Simulation summary

With hybrid DFT (HSE06), we obtain for the titanium–carbon complex (TiHf–CO) in ferroelectric orthorhombic HfO$_2$ (lowest-energy structure taken separately for each charge) (remark: not checked against measurements) a relaxation volume (charge -2, Fermi level at the valence band top) of 4.4 Å³, a relaxation volume (charge -2, Fermi level at the conduction band bottom) of 1.5 Å³, a slope of the formation energy with tensile biaxial strain in the (001) plane (charge -2, Fermi level at the valence band top) of -54 meV/% and a slope of the formation energy with tensile strain under uniaxial stress along [100] (charge -2, Fermi level at the valence band top) of 10 meV/%.

Calculations on As on Si's site next to a vacancy of Si in diamond cubic Si in Fd-3m (in its lowest form at each charge) with DFT (r2SCAN) (remark: the spin is unsure) yield a relaxation volume (charge -1, Fermi level at the valence band top) of -20.8 Å³, a relaxation volume (charge -1, Fermi level at the conduction band bottom) of -18.0 Å³, a slope of the formation energy with tensile biaxial strain in the (001) plane (charge -1, Fermi level at the valence band top, minimum over orientations) of 69 meV/%, a slope of the formation energy with tensile biaxial strain in the (001) plane (charge -1, Fermi level at the valence band top, maximum over orientations) of 205 meV/%, a slope of the formation energy with tensile strain under uniaxial stress along [110] (charge -1, Fermi level at the valence band top, minimum over orientations) of 8 meV/% and a slope of the formation energy with tensile strain under uniaxial stress along [110] (charge -1, Fermi level at the valence band top, maximum over orientations) of 184 meV/%.